Computed values

K2ZrBr2Cl4 in C2/m | r2SCAN+rVV10 | occupation n_3p per K atom: 6.0 | potassium 3p band centre (filled states only, valence band top at zero): -11.62 eV | occupation n_4d per Zr atom: 2.4 | occupation n_4p per Br atom: 5.5 | bromine 4p band centre (filled states only, valence band top at zero): -0.88 eV | occupation n_3p per Cl atom: 5.5
BaAuIn4 in Cmcm | r²SCAN | occupation n_5p per Ba atom: 5.9 | occupied Ba 5p band center relative to the Fermi level: -13.82 eV | occupation n_5d per Au atom: 9.6 | occupied Au 5d band center relative to the Fermi level: -5.16 eV | occupation n_5s per In atom: 1.3 | occupied In 5s band center relative to the Fermi level: -5.19 eV
stannite CZGS in I-42m | r²SCAN | occupation n_4p per Ge atom: 2.2 | occupation n_3p per S atom: 4.8 | sulfur 3p band centre (filled states only, valence band top at zero): -4.34 eV
tetragonal YIr2P in I4_1/amd | r²SCAN | occupation n_4d per Y atom: 2.1 | occupied Y 4d band center relative to the Fermi level: -3.36 eV | occupation n_5d per Ir atom: 7.9 | occupied Ir 5d band center relative to the Fermi level: -3.67 eV | occupation n_3p per P atom: 3.5 | occupied P 3p band center relative to the Fermi level: -6.18 eV
orthorhombic Ca2LaGa4 in Immm | r²SCAN | occupation n_4p per Ga atom: 2.6 | occupied Ga 4p band center relative to the Fermi level: -1.85 eV
α-TmAlB4 | r²SCAN | occupation n_5d per Tm atom: 2.1 | occupied Tm 5d band center relative to the Fermi level: -4.56 eV | occupation n_3p per Al atom: 1.5 | occupied Al 3p band center relative to the Fermi level: -7.04 eV | occupation n_2p per B atom: 2.6 | occupied B 2p band center relative to the Fermi level: -5.01 eV
monoclinic ordered Ga0.75Al0.25N in Cm | r²SCAN | occupation n_2p per N atom: 4.3 | nitrogen 2p band centre (filled states only, valence band top at zero): -2.70 eV
monoclinic FeRh2Pt8 in C2/m | r²SCAN | occupation n_3d per Fe atom: 6.4 | occupied Fe 3d band center relative to the Fermi level: -3.99 eV | occupation n_4d per Rh atom: 8.2 | occupied Rh 4d band center relative to the Fermi level: -2.68 eV | occupation n_5d per Pt atom: 8.9 | occupied Pt 5d band center relative to the Fermi level: -3.59 eV
monoclinic CaLa2VO6 in P2_1/c | r2SCAN+U | occupation n_5d per La atom: 1.2 | lanthanum 5d band centre (filled states only, valence band top at zero): -3.73 eV | occupation n_4f per La atom: 0.2 | lanthanum 4f band centre (filled states only, valence band top at zero): -2.83 eV | occupation n_3d per V atom: 2.9 | vanadium 3d band centre (filled states only, valence band top at zero): -3.55 eV
triclinic Ba6Cu11F34 in P-1 | r2SCAN+U | occupation n_5p per Ba atom: 6.0 | barium 5p band centre (filled states only, valence band top at zero): -9.84 eV | occupation n_3d per Cu atom: 9.1 | copper 3d band centre (filled states only, valence band top at zero): -2.87 eV | occupation n_2p per F atom: 5.8 | fluorine 2p band centre (filled states only, valence band top at zero): -2.91 eV
monoclinic PdPtSn2 in P2_1/m | r²SCAN | occupation n_4d per Pd atom: 9.3 | occupied Pd 4d band center relative to the Fermi level: -3.32 eV | occupation n_5d per Pt atom: 9.1 | occupied Pt 5d band center relative to the Fermi level: -3.55 eV | occupation n_5s per Sn atom: 1.5 | occupied Sn 5s band center relative to the Fermi level: -7.33 eV
trigonal Ba3YSb2O9 in P-3m1 | r²SCAN | occupation n_5p per Sb atom: 1.2 | occupied Sb 5p band center relative to the Fermi level: -7.10 eV | occupation n_2p per O atom: 5.1 | occupied O 2p band center relative to the Fermi level: -4.86 eV